First-principles data

one-shot HSE06 on r2SCAN+rVV10 orbitals and geometries run on a free-standing (110) film of 8 cation layers cut from monoclinic (P21/c) HfO2, bare (remark: not checked against measurements; the k-mesh can miss a band edge) finished: energy from the valence band maximum to the vacuum level (average of both surfaces) = 6.83 eV, electron affinity averaged over both surfaces = 1.52 eV, calculated energy gap (counting any surface states) = 5.32 eV